1. 4H-SiC in P63mc, Be on Si's site next to Be on Si's site, 4H polytype, charge -1, spin 1/2, on the hexagonal site of Si and the hexagonal site of Si, about C1 symmetry, nucleus: C with 3 Si at 1.86 to 1.87 Å, with the most spin: PBEsol on HSE06 geometries A_iso(¹³C) 31.2 MHz, axial component b of the carbon-13 hyperfine tensor (A∥ = a + 2b) 30.2 MHz, Voronoi atomic spin population ρ 0.326 electrons
2. C in Fd-3m, Ge on C's site next to interstitial C, charge -1, spin 1/2, about Cs symmetry, nucleus: C with 4 C at 1.44 to 1.58 Å, 2.22 Å from the atom with the most spin, mean of 2 alike: DD-PBE0 on HSE06 geometries A_iso(¹³C) 67.6 MHz, axial component b of the carbon-13 hyperfine tensor (A∥ = a + 2b) 5.33 MHz, Voronoi atomic spin population ρ 0.040 electrons
3. alpha-Al2O3 in R-3c, C on Al's site next to Zr on Al's site, charge +1, spin 1/2, about C3 symmetry, nucleus: C with 3 O at 1.39 Å, part of the defect and with the most spin: r²SCAN on HSE06 geometries (remark: this charge is never the stable one; in a test radical the isotropic part was over 25% off the all-electron value) A_iso(¹³C) 550 MHz, axial component b of the carbon-13 hyperfine tensor (A∥ = a + 2b) 78.7 MHz
4. B1 N1 in No. 216, C-vacancy pair (C(N)–V(B)), charge -1, spin 1/2, about Cs symmetry, nucleus: C with 3 B at 1.56 Å, part of the defect, 2.75 Å from the atom with the most spin: HSE06 A_iso(¹³C) 0.77 MHz, axial component b of the carbon-13 hyperfine tensor (A∥ = a + 2b) -5.91 MHz, Voronoi atomic spin population ρ -0.024 electrons, local p-channel spin population (PAW-sphere projection) -0.009 electrons